First-principles data

At the r2SCAN+rVV10 level, a (010) slab of HfTiN2 in Pmmn (4.4 Å film) (remark: doubtful: it includes the strain energy of another functional's geometry) shows a specific surface energy of 1.86 J/m2.